Computed values

VAuI$_{6}$ in #12 | HSE06 | calculated band gap E$_{g}$: 0.14 eV